First-principles data

[r²SCAN+rVV10] CsCuNpSe3 (Cmcm): ΔEf = -1.39 eV/atom
[r²SCAN+rVV10] Cs2AcUS4 (P2/m): ΔEf = -1.96 eV/atom